{"formula": "Ti5CoIn2N2", "sg": "I4/mmm", "xc": "SevenNet-l3i5 (machine-learned potential)", "remark": "not the ground state; doubtful: the cell and its end members may not have kept one structure", "formation energy referenced to the Pm3̄m phases of Ti₃InN and Co₃InN [meV atom⁻¹]": 31.38}